## ferroelectric orthorhombic HfO₂, defect pair of substitutional fluorine on the oxygen site and substitutional yttrium on the hafnium site, charge -1, spin 1/2, on the O site with 3 Hf at a mean 2.10 Å, about C1 symmetry, nucleus: Y with 7 O at 2.14 to 2.91 Å and 1 F at 2.36 Å, part of the defect, 3.88 Å from the atom with the most spin
HSE06 results
remark: this charge is never the stable one; the electron may be partly the host's own
Voronoi atomic spin population ρ: 0.002 electrons
p-orbital spin population in the atom's PAW sphere: 0.001 electrons
d-orbital spin population in the atom's PAW sphere: 0.002 electrons

## 3C-SiC in F4̄3m, no. 216, defect pair of a carbon-on-silicon antisite defect and substitutional nitrogen on the carbon site, 3C polytype, charge 0, spin 1/2, about C3v symmetry, nucleus: C with 3 C at 1.56 Å, part of the defect and with the most spin
r2SCAN on HSE06 geometries results
Voronoi atomic spin population ρ: 0.431 electrons